1. cubic boron nitride (F$\bar{4}$3m), beryllium atom occupying a boron lattice site next to a beryllium atom occupying a boron lattice site, charge -1, spin 1/2, about C2v symmetry, nucleus: B with 4 N at 1.53 to 1.57 Å, 2.95 Å from the atom with the most spin, mean of 4 alike: r2SCAN on HSE06 geometries (remark: in a test radical the isotropic part was over 25% off the all-electron value) isotropic ¹¹B hyperfine coupling constant -6.27 MHz, dipolar hyperfine coupling T of ¹¹B (A∥ = a$_{iso}$ + 2T) 0.50 MHz